Computed values

Zr<sub>6</sub>Ru<sub>7</sub>Ga<sub>16</sub> (#225) was studied in r²SCAN, where its heat of formation equals -0.52 eV/atom. Al<sub>5</sub>As<sub>3</sub>Se<sub>3</sub> (#25) was studied in r2SCAN+rVV10, where its highest principal lattice thermal conductivity (LTC) at 300 K from an r2SCAN phonon BTE calculation equals 23.86 W/(m K). Sc<sub>3</sub>NiSn<sub>2</sub> (#62) was studied in r2SCAN+rVV10 (remark: the magnetic order is undecided), where its site magnetic moment (max.) equals 0.17 Bohr magnetons, its magnetisation μ<sub>0M</sub> equals 0.06 T, its magnitude of the spin polarization at the Fermi level equals 6 % and its E(lowest non-FM order) − E(FM) equals 1 meV per magnetic atom. Within r²SCAN, PdAsS (#198) is found to have a heat of formation of -0.41 eV/atom. Within GGA-PBEsol, Sc<sub>3</sub>Ti<sub>5</sub>N<sub>8</sub> (#166) is found to have a heat of formation of -1.98 eV/atom. Within perturbation theory (r2SCAN), β-NaGaO<sub>2</sub> is found to have a high-frequency dielectric constant ε<sub>∞</sub> used in the AMSET calculation of 2.9. Within r²SCAN, the (100) surface of Sr2Cu5Al5 (Cmmm) is found to have a γ<sub>surf</sub> of 1.17 J m-2. Within r²SCAN, GdPd<sub>5</sub>Al<sub>2</sub> (#139) is found to have a calculated bandgap of 0.00 eV.